{"formula": "AlSnO(BO3)", "sg": "Pnma", "case": "temperature: 300", "xc": "r²SCAN", "lattice thermal conductivity in its best direction at 300 K by the Boltzmann equation in r2SCAN [W/(m K)]": 9.74, "mean lattice thermal conductivity with one isotope of each element at 300 K by the Boltzmann equation in r2SCAN [W/(m K)]": 7.66, "share of the heat-carrying phonons' scattering that is by four-phonon collisions at 300 K by the Boltzmann equation in r2SCAN [%]": 4, "free path beyond which half of the heat is carried at 300 K by the Boltzmann equation in r2SCAN [nm]": 61.6}